Formula & Space group & Case & Functional & Result \\
\hline
GaAgSSe & P3m1, no. 156 & lattice fixed to that of InGaSSe & PBE+D3(BJ) & ⟨d_NN⟩ 2.449 Å; Ag-site bond length averaged over the 4 nearest neighbours 2.462 Å \\
Ti4H5 & P-42m, no. 111 & +3% (001) biaxial strain, out-of-plane dimension fixed & PBE & ⟨d_NN⟩ 1.920 Å; smallest first-neighbour distance of titanium 1.910 Å; longest Ti bond length in the first coordination shell 1.961 Å \\
ZrSiC2 & P63mc, no. 186 & lattice fixed to that of TiSiC2 & PBE & ⟨d_NN⟩ 1.906 Å; Zr-site bond length averaged over the 4 nearest neighbours 2.075 Å \\
MoCrS2Se2 & P3m1 & +2.4% biaxial strain in the (0001) plane, other dimensions held & rev-vdW-DF2 & ⟨d_NN⟩ 2.419 Å; smallest first-neighbour distance of molybdenum 2.422 Å; longest Mo bond length in the first coordination shell 2.540 Å \\
TaNbVN3 & P3m1 & +3% uniaxial strain along [0001], other dimensions held & LDA & ⟨d_NN⟩ 2.157 Å; smallest first-neighbour distance of vanadium 2.106 Å; longest V bond length in the first coordination shell 2.114 Å \\
InNaO2 & R-3m, no. 166 & lattice fixed to that of AgInO2 & PBEsol & ⟨d_NN⟩ 2.087 Å; Na-site bond length averaged over the 2 nearest neighbours 2.055 Å \\
Fe3OsB4 & Pm, no. 6 & +2% (001) biaxial strain, out-of-plane dimension fixed & PBE & ⟨d_NN⟩ 2.000 Å; smallest first-neighbour distance of osmium 2.211 Å; longest Os bond length in the first coordination shell 2.282 Å \\
ordered PtGe0.5Si0.5 & Pmc21, no. 26 & +2.4% [001] uniaxial strain, lateral dimensions fixed & PBEsol & ⟨d_NN⟩ 2.444 Å; smallest first-neighbour distance of germanium 2.508 Å; longest Ge bond length in the first coordination shell 2.994 Å \\
Ni2Pt2GeSi3 & Pm, no. 6 & +1.5% [010] uniaxial strain, lateral dimensions fixed & PBEsol & ⟨d_NN⟩ 2.335 Å; smallest first-neighbour distance of germanium 2.359 Å; longest Ge bond length in the first coordination shell 2.848 Å \\
PbSiO3 & Pm-3m, no. 221 & +1.6% (111) biaxial strain, out-of-plane dimension fixed & PBE & ⟨d_NN⟩ 2.048 Å; smallest first-neighbour distance of lead 2.664 Å; longest Pb bond length in the first coordination shell 2.692 Å \\
BeGeP2 & P3m1 & on the lattice of BeGeAs2 & PBEsol & ⟨d_NN⟩ 2.304 Å; P-site bond length averaged over the 4 nearest neighbours 2.350 Å \\
NbTiGe2Si2 & F222, no. 22 & +2% [010] uniaxial strain, lateral dimensions fixed & PBEsol & ⟨d_NN⟩ 2.574 Å; smallest first-neighbour distance of germanium 2.557 Å; longest Ge bond length in the first coordination shell 2.899 Å \\
Be2Na2O3 & P21/c, no. 14 & shear strain of +3.38% between the [001] and [010] directions & PBEsol & ⟨d_NN⟩ 1.799 Å; smallest first-neighbour distance of sodium 2.182 Å; longest Na bond length in the first coordination shell 2.319 Å \\
InYN2 & R-3m, no. 166 & lattice fixed to that of ScInN2 & PBE & ⟨d_NN⟩ 2.302 Å; Y-site bond length averaged over the 6 nearest neighbours 2.314 Å \\
ordered Ge0.5Si0.5O2 & P21, no. 4 & lattice fixed to that of SnSiO4 & PBEsol & ⟨d_NN⟩ 1.669 Å; Ge-site bond length averaged over the 4 nearest neighbours 1.752 Å \\
alpha-InCuSe2 & - & shear strain of +1.5% between the [100] and [001] directions & r2SCAN & ⟨d_NN⟩ 2.470 Å; smallest first-neighbour distance of copper 2.421 Å; longest Cu bond length in the first coordination shell 2.425 Å \\